When the 193Ir Mössbauer spectrum of MgIr2Ge in P4/mmm is calculated with DFT-r2SCAN, the Mössbauer quadrupole splitting of iridium is 2.35 mm/s, the main component Vzz of the EFG tensor at Ir is 14.1 ×10²¹ V/m² and the (Vxx − Vyy)/Vzz at the Ir site is 0.71.
We ran DFT-r2SCAN on the 193Ir Mössbauer spectrum of Nb4Mo3Ir in Pmmm and found that its Mössbauer quadrupole splitting of iridium is 3.62 mm/s, its main component Vzz of the EFG tensor at Ir is 23.3 ×10²¹ V/m² and its (Vxx − Vyy)/Vzz at the Ir site is 0.23.